Simulation summary

Task: estimate the BEEF-vdW result for Tl<sub>4</sub>CdP<sub>4</sub>Se (R3m).
Answer: enthalpy of formation 0.10 eV per atom